Ta4AuC3 [P6_3/mmc], boron incorporated on the carbon sublattice (site 2 of 2), x_B = 16.7%
functional: r2SCAN
density of states within about 0.4 eV of the Fermi level: 0.380 states/eV per atom

Mn3IrRhSe8 [Cm]
functional: r²SCAN+rVV10
remark: not the ground state
density of states within about 0.4 eV of the Fermi level: 0.292 states/eV per atom
spin polarisation near the Fermi level: 48.28 %
largest spin moment on one atom: 4.469 μB

monoclinic niobium(IV) telluride
functional: PBEsol
density of states within about 0.4 eV of the Fermi level: 0.413 states/eV per atom

Hf3ZrTaS10 [P3m1], neutral sulfur vacancy (site 4 of 10), 45-atom supercell
functional: LDA
density of states within about 0.4 eV of the Fermi level: 0.164 states/eV per atom

Mn4Ru8Sb3As [Pm-3m]
functional: PBEsol
density of states within about 0.4 eV of the Fermi level: 0.571 states/eV per atom
spin polarisation near the Fermi level: 84.62 %
largest spin moment on one atom: 3.633 μB
magnetocrystalline anisotropy (positive for an easy axis): 0.000 meV/atom
magnetocrystalline anisotropy per volume (positive for an easy axis): 0.000 MJ/m³
orbital moment of the most magnetic element: 0.035 μB

Pt13Ag3 [Amm2], neutral platinum-on-silver antisite (next to 2 Ag and 10 Pt), 32-atom supercell
functional: GAM
density of states within about 0.4 eV of the Fermi level: 1.335 states/eV per atom

SrCu2O3 [Cmmm], indium incorporated on the strontium sublattice, substitution level 1/6
functional: r²SCAN+D3(BJ)
density of states within about 0.4 eV of the Fermi level: 0.309 states/eV per atom

BaSr2RhO5 [Immm], Bi substituting for Rh, 1 in 4
functional: HSE06
density of states within about 0.4 eV of the Fermi level: 0.074 states/eV per atom
spin polarisation near the Fermi level: -94.18 %
net spin moment of the cell: 2 μB
largest spin moment on one atom: 0.432 μB

LaCr2Si2C [P4/mmm], molybdenum incorporated on the chromium sublattice, substitution level 1/8
functional: r2SCAN
density of states within about 0.4 eV of the Fermi level: 0.520 states/eV per atom
spin polarisation near the Fermi level: -3.61 %
net spin moment of the cell: 9.16 μB
largest spin moment on one atom: 1.627 μB

ScNb2Rh9 [P4/mmm], platinum incorporated on the rhodium sublattice (site 4 of 4), x_Pt = 2.78%
functional: r2SCAN
density of states within about 0.4 eV of the Fermi level: 0.734 states/eV per atom

Mg3Cu8In [P3m1]
functional: r2SCAN
density of states within about 0.4 eV of the Fermi level: 0.348 states/eV per atom

TiTaMo2 [P4mm]
functional: BEEF-vdW
density of states within about 0.4 eV of the Fermi level: 1.026 states/eV per atom

CoAg2Cu [P3m1], cadmium incorporated on the copper sublattice (next to 3 Ag, 3 Co and 6 Cu), x_Cd = 16.7%
functional: WC
density of states within about 0.4 eV of the Fermi level: 0.623 states/eV per atom
spin polarisation near the Fermi level: -52.68 %
net spin moment of the cell: 10.27 μB
largest spin moment on one atom: 1.764 μB

Nb2MoSi2 [P4/mbm]
functional: AM05
density of states within about 0.4 eV of the Fermi level: 0.622 states/eV per atom

Ti3IrCo2 [P4/mmm], manganese incorporated on the cobalt sublattice, substitution level 1/8
functional: PBEsol
density of states within about 0.4 eV of the Fermi level: 1.009 states/eV per atom
spin polarisation near the Fermi level: 9.67 %
largest spin moment on one atom: 0.972 μB

Zr6PdTe2 [P31m]
functional: r2SCAN
density of states within about 0.4 eV of the Fermi level: 0.642 states/eV per atom

Ni2AuSn4 [R-3m], Zn substituting for Ni, 1 in 8
functional: AM05
density of states within about 0.4 eV of the Fermi level: 0.392 states/eV per atom

Nb4InSiC2 [P-6m2], neutral silicon-on-indium antisite, 32-atom supercell
functional: r2SCAN
density of states within about 0.4 eV of the Fermi level: 0.431 states/eV per atom

Sr3LaTaAl3O12 [Amm2], Ga substituting for Al (site 2 of 2), 1 in 6
functional: r2SCAN
density of states within about 0.4 eV of the Fermi level: 0.437 states/eV per atom

Fe3Sn2Ge [P6/mmm], arsenic incorporated on the germanium sublattice, substitution level 1/6
functional: WC
remark: not the ground state
density of states within about 0.4 eV of the Fermi level: 0.865 states/eV per atom
spin polarisation near the Fermi level: -27.02 %
net spin moment of the cell: 35.64 μB
largest spin moment on one atom: 2.060 μB

Pd7SnP2Te2 [I4/mmm], sulfur incorporated on the phosphorus sublattice, x_S = 25%
functional: HSE06
density of states within about 0.4 eV of the Fermi level: 0.337 states/eV per atom

TaNb2Mo3 [Cmm2], zirconium incorporated on the tantalum sublattice, substitution level 1/4
functional: r²SCAN+SOC
density of states within about 0.4 eV of the Fermi level: 0.753 states/eV per atom

MnFe3Co3 [Fmm2], platinum incorporated on the iron sublattice (site 1 of 3), x_Pt = 16.7%
functional: PBEsol
density of states within about 0.4 eV of the Fermi level: 1.173 states/eV per atom
spin polarisation near the Fermi level: -16.47 %
net spin moment of the cell: 25.26 μB
largest spin moment on one atom: 2.633 μB

NbVW2 [F-43m], neutral niobium-on-tungsten antisite (next to 4 V and 4 W), 32-atom supercell
functional: BLYP
density of states within about 0.4 eV of the Fermi level: 0.872 states/eV per atom

HfPtNi4 [F-43m], manganese incorporated on the nickel sublattice, substitution level 1/16
functional: r2SCAN
density of states within about 0.4 eV of the Fermi level: 0.879 states/eV per atom
spin polarisation near the Fermi level: -27.57 %
net spin moment of the cell: 7.221 μB
largest spin moment on one atom: 3.467 μB

stannous telluride [P-3m1], neutral fluorine at an interstitial site, 36-atom supercell
functional: r²SCAN+SOC
density of states within about 0.4 eV of the Fermi level: 0.165 states/eV per atom

Ge2SbSe3 [P-1], indium incorporated on the germanium sublattice (3-fold site), substitution level 1/12
functional: r²SCAN+rVV10
density of states within about 0.4 eV of the Fermi level: 0.226 states/eV per atom

IrPd3 [I4/mmm], neutral Ir-on-Pd antisite (site 1 of 2), 32-atom cell
functional: PBEsol
density of states within about 0.4 eV of the Fermi level: 1.408 states/eV per atom

δ-molybdenum mononitride [P6_3mc], palladium incorporated on the molybdenum sublattice (site 1 of 2), substitution level 1/16
functional: vdW-DF3-opt2
density of states within about 0.4 eV of the Fermi level: 0.406 states/eV per atom

tungsten diarsenide [C2/m]
functional: optB86b-vdW
density of states within about 0.4 eV of the Fermi level: 0.407 states/eV per atom

Ir3Co5 [I-4m2]
functional: PBEsol
density of states within about 0.4 eV of the Fermi level: 1.445 states/eV per atom
spin polarisation near the Fermi level: -8.53 %
largest spin moment on one atom: 1.330 μB

Y6Co2Zn [Immm]
functional: PBEsol
density of states within about 0.4 eV of the Fermi level: 0.997 states/eV per atom